First-principles data

| compound | space group | system | method | result | experiment |
|---|---|---|---|---|---|
| TlZnI3 | C2/m | - | r²SCAN+rVV10 | density 5.676 g cm⁻³; ⟨dNN⟩ 2.765 angstrom; unit-cell parameter a 13.20 angstrom; unit-cell edge length b 10.49 angstrom; unit cell dimension c 5.502 angstrom; lattice parameter β (conventional cell) 90.25 ° | - |
| HfMo2Si2C5 | No. 156 | - | PET-OMAD-S (machine-learned potential) | GH 79.60 GPa; Hill Young's modulus EH 210.2 GPa; elastic tensor component C11 336.5 GPa; elastic tensor component C12 190.4 GPa; elastic tensor component C13 103.2 GPa; elastic tensor component C33 306.6 GPa | - |
| Cd3Zn2SSe4 | R3m | - | DFT (PBEsol) | electron band mass 0.07 m_0 | - |
| Ti2FeIr2CuGa2 | No. 23 | - | DFT (PBEsol) | E_f -0.57 eV/atom | - |
| GaB3NP3 | No. 6 | - | DFT (PBEsol) | mean density of states in a window of roughly ±0.2 eV centred on EF 0.103 states/eV per atom | - |
| N-Nb2O5 | C2/m | +3% biaxial strain in the (100) plane, other dimensions held | DFT (r2SCAN) | electron band mass 0.74 m_0 | unstrained Nb2O5 (phase not stated): electron mass = 3 m_e (density-of-states) |
| La5Si2O12 | No. 12 | - | SevenNet-0 (machine-learned potential) | average volume per atom 14.5 Å^3/atom | - |
| SrAuSn2Ge | No. 107 | - | PET-OMAD-S (machine-learned potential) | E_f -0.48 eV/atom | - |